Computed values

formula, space group, functional, hyperbolic window width [eV], mean interband ε″ (800–2500 nm)
tetragonal AlSn2Y, P4/mmm, r2SCAN meta-GGA, 0.00, 52